Simulation summary

orthorhombic Ti4CN3 in Cmmm, No. 65, biaxial ε_∥ = -0.5%, (100) plane
functional: DFT-PBE
volume: 9.6 Å^3/atom

SnSi2CGe2 in Imm2, +2.4% biaxial strain in the (100) plane
functional: MACE-MPA-0 (machine-learned potential)
strain energy E_s: 8.970 meV atom⁻¹
average in-plane stress (tensile positive): 2.989 GPa